## α-alumina, Mg_Al–V_O, charge 0, spin 1/2, about C1 symmetry, nucleus: Al with 5 O at 1.80 to 1.96 Å, 2.91 Å from the atom with the most spin
HSE06 results
quadrupole coupling eQVzz/h of ²⁷Al: 4.48 MHz
field-gradient asymmetry η: 0.28
net spin on the atom (in its Voronoi cell): 0.139 electrons
net s spin on the atom (in its PAW sphere): 0.006 electrons
net p spin on the atom (in its PAW sphere): 0.015 electrons
net d spin on the atom (in its PAW sphere): 0.010 electrons